Zr on W's site in free-standing monolayer 2H-WTe2 was studied in HSE06 (remark: a lower bound, as the guest's own compounds aren't counted; not checked against measurements), where its formation energy of the neutral defect (W-rich, Zr from hcp Zr) equals -1.61 eV and its formation energy of the neutral defect (Te-rich, Zr from hcp Zr) equals -2.00 eV. Within r2SCAN+rVV10, Sb on Mo's site in free-standing monolayer 2H-MoSe2 (remark: not checked against measurements) is found to have a formation energy when neutral (from solid Sb and bcc Mo) of 4.79 eV. B adsorbed on free-standing single-layer 2H-WS2 was studied in rev-vdW-DF2 (remark: the same atoms are lower as another defect; not checked against measurements), where its E_form of the neutral defect relative to bulk α-B equals 4.11 eV. (CH3)_N in free-standing monolayer h-BN was studied in r2SCAN+rVV10 (remark: the same atoms are lower as another defect; depends on the cell's size; not checked against measurements), where its formation energy when neutral (from graphite, H2 gas and N2 gas) equals 3.48 eV. an adatom of H on free-standing monolayer antimonene (buckled honeycomb) was studied in rev-vdW-DF2 (remark: not checked against measurements), where its E^f[D^0] with H2(g) as the reservoir equals 1.07 eV. Within HSE06, (Ti_WV_Se) pair in suspended monolayer 2H-WSe2 (remark: a lower bound, as the guest's own compounds aren't counted; not checked against measurements) is found to have a formation energy of the neutral defect (W-rich, Ti from hcp Ti) of 1.13 eV and a formation energy of the neutral defect (Se-rich, Ti from hcp Ti) of 0.16 eV. Sb_S in free-standing monolayer 2H-MoS2 was studied in HSE06 (remark: a lower bound, as the guest's own compounds aren't counted; not checked against measurements), where its Mo-rich formation energy for charge state q = 0, with antimony supplied from solid Sb equals 1.05 eV and its S-rich formation energy for charge state q = 0, with antimony supplied from solid Sb equals 2.51 eV. Within rev-vdW-DF2, free-standing InSe monolayer with an Pt adatom (remark: not checked against measurements) is found to have a formation energy for charge state q = 0, with μ_Pt from face-centered cubic Pt of 1.62 eV. Within r2SCAN+rVV10, Al on Te's site in free-standing monolayer 2H-MoTe2 (remark: a lower bound, as the guest's own compounds aren't counted; not checked against measurements) is found to have a formation energy of the neutral defect under Mo-rich conditions, with μ_Al referenced to fcc Al of 2.00 eV and a formation energy of the neutral defect under Te-rich conditions, with μ_Al referenced to fcc Al of 2.33 eV. Within rev-vdW-DF2, substitutional F on the O site in freestanding SnO monolayer (remark: not checked against measurements) is found to have a formation energy when neutral (from F2 gas and O2 gas) of 0.29 eV. Within HSE06, substitutional I on the S site in freestanding 1T-SnS2 monolayer (remark: a lower bound, as the guest's own compounds aren't counted; not checked against measurements) is found to have a Sn-rich formation energy for charge state q = 0, with iodine supplied from solid I of 0.30 eV and a S-rich formation energy for charge state q = 0, with iodine supplied from solid I of 0.98 eV. substitutional Br on the Te site in freestanding GaTe monolayer was studied in HSE06 (remark: a lower bound, as the guest's own compounds aren't counted; not checked against measurements), where its Ga-rich formation energy for charge state q = 0, with bromine supplied from solid Br equals -0.11 eV and its Te-rich formation energy for charge state q = 0, with bromine supplied from solid Br equals 0.83 eV. Cu_Pd substitutional impurity in unsupported 2D penta-PdSe2 was studied in rev-vdW-DF2 (remark: not checked against measurements), where its formation energy when neutral (from fcc Cu and fcc Pd) equals 0.94 eV. Within rev-vdW-DF2, substitutional P on the Se site in freestanding 1T-HfSe2 monolayer (remark: depends on the cell's size; not checked against measurements) is found to have a formation energy when neutral (from black P and solid Se) of 1.76 eV. substitutional Cl on the S site in freestanding GaS monolayer was studied in HSE06 (remark: not checked against measurements), where its E_form (neutral) relative to the isolated Cl2 molecule and α-S equals 1.40 eV. Within HSE06, substitutional Si on the Se site in freestanding 1T-PtSe2 monolayer (remark: a hybrid suits the metal reservoir poorly; not checked against measurements) is found to have a formation energy when neutral (from diamond-structure Si and solid Se) of 0.99 eV. Sn-doped puckered GeS monolayer, Sn on the Ge sublattice, free-standing was studied in rev-vdW-DF2 (remark: not checked against measurements), where its formation energy when neutral (from α-Sn and diamond-structure Ge) equals -0.33 eV. interstitial Ni inside the layer of free-standing monolayer GaSe was studied in r2SCAN+rVV10 (remark: not checked against measurements), where its formation energy for charge state q = 0, with μ_Ni from face-centered cubic Ni equals 0.91 eV. substitutional Te on the S site in freestanding 1T-HfS2 monolayer was studied in rev-vdW-DF2 (remark: a lower bound, as the guest's own compounds aren't counted; not checked against measurements), where its Hf-rich formation energy for charge state q = 0, with tellurium supplied from solid Te equals -1.07 eV and its S-rich formation energy for charge state q = 0, with tellurium supplied from solid Te equals 1.29 eV. Within r2SCAN+rVV10, substitutional C on the O site in freestanding BiOCl monolayer (remark: not checked against measurements) is found to have a formation energy when neutral (from graphite and O2 gas) of 7.90 eV.